Simulation summary

compound; space group; functional; rigidity modulus [GPa]; Young's modulus of elasticity [GPa]
CuHg2InSe4; I-42m; DFT (r2SCAN); 18; 48
CaPd2As2; I4/mmm, tetragonal; DFT (r2SCAN); 31; 83
Ca2Zn3Ga; Cm, monoclinic; DFT (r2SCAN); 34; 84
NiPt3Ga; Cmcm, orthorhombic; DFT (r2SCAN); 74; 200
Cs4Au3; I-43d, cubic; DFT (r2SCAN); 5; 13
YV3O9; C222_1, orthorhombic; DFT (r2SCAN); 27; 68
Sr2Pd2Sn; Fdd2, orthorhombic; r2SCAN+rVV10; 24; 63
YZr2Ga; P4/mmm; DFT (r2SCAN); 42; 108